First-principles data

Formula  System  Theory  Remark  Result
substrate-free Hf₀.₅Zr₀.₅O₂ film 6 cation layers thick, cut parallel to the (001) plane of the monoclinic P21/c crystal  Hf and Zr in alternate planes, 2×1 cell, bare, doped with 1 Ge for Hf per 53 Å² cell, dopants in the outermost cation layer at the face with the lower vacuum level before doping  LDA on r²SCAN+rVV10 geometries  not checked against measurements; includes a lasting rearrangement of the host  Ge dopant formation energy with rutile GeO₂ as source and monoclinic HfO₂ as sink -0.412 eV per Ge; dopant-induced change in the vacuum energy difference across the slab (surface with higher E_vac before doping minus the opposite surface) -0.61 eV
isolated slab of 6 cation layers cleaved from bulk rutile TiO₂ (P42/mnm) along the (110) plane  2×1 cell, bare, doped with 1 Ge for Ti per 38 Å² cell, dopants in the middle layers  one-shot HSE06 on r²SCAN+rVV10 orbitals and geometries  not checked against measurements  solution energy (taking up rutile GeO2 and giving off rutile TiO2) 0.350 eV per Ge